Computed values

Compound & Symmetry & Method & Magnetization M [μ_B/atom] \\
\hline
1T-nickel ditelluride & P3̄m1, trigonal & r²SCAN0 & 0.11 \\